| crystal | symmetry | case | functional | remark | work function [eV] |
|---|---|---|---|---|---|
| Ca4LaSe5 | - | film with its surfaces parallel to the (001) planes, film thickness ~15 Å, {100}-oriented with respect to the parent cubic axes, Mg in place of the outermost Ca | DFT-r2SCAN | - | 3.56 |
| BaPt2AsSb | P21/m, no. 11 | (010) facet, 6.9 Å thick film | MVS | doubtful: the cell's symmetry or starting geometry may have kept it from a lower structure | 3.59 |
| Sn2Ge3C | P3m1, no. 156 | (11-20) facet, 5.9 Å thick film | DFT-PBEsol | - | 4.42 |
| MgNiP | P4/nmm, no. 129 | (100) facet, 11.3 Å thick film | DFT-HSE06 | - | 4.20 |